Crystal, Case, Theory, Remark, ⁷¹Ga C_Q [MHz], Quadrupolar asymmetry parameter ηQ
amorphous InGaZnO4 of low density (5.53 g/cm³), "Ga atom (bonded to 5 O; 2.69 Å from the defect) at interstitial H (charge +1; as a hydroxyl; nearest metals Zn at 2.5 Å, In at 2.6 Å, Zn at 2.6 Å, Ga at 2.7 Å and Zn at 2.9 Å)", DFT (r2SCAN), such values missed their lab check; a learned potential made the glass; the structure isn't a minimum in HSE06; includes a lasting rearrangement of the glass, 18.5, 0.34